According to r2SCAN+U, rhombohedral Np3PaTl4O12 (#148) has a magnetic moment at the Np site of 1.76 Bohr magnetons. According to r²SCAN, rhombohedral PuCd3Na4O8 (#166) has a magnetic moment at the Pu site of 2.15 Bohr magnetons. According to r²SCAN, hexagonal Al3PdZr2 (#194) has a magnetic moment at the Zr site of 0.50 Bohr magnetons and a magnetic moment at the Pd site of 0.05 Bohr magnetons. According to r²SCAN, trigonal Fe5Ge (#164) has a magnetic moment at the Ge site of -0.07 Bohr magnetons. At the r²SCAN level, tetragonal Ga2CuIr4Fe (#123) shows a magnetic moment at the Fe site of 3.41 Bohr magnetons and a magnetic moment at the Ir site of 0.27 Bohr magnetons. At the r²SCAN level, tetragonal RhMgCa2Sr (#123) shows a magnetic moment at the Sr site of 0.13 Bohr magnetons and a magnetic moment at the Rh site of 0.12 Bohr magnetons. At the r2SCAN+U level, trigonal CrInCu2O4 (#164) shows a magnetic moment at the Cr site of 2.55 Bohr magnetons. According to r²SCAN, triclinic RuCuF6 (#2) has a magnetic moment at the Cu site of 0.73 Bohr magnetons and a magnetic moment at the Ru site of 1.19 Bohr magnetons.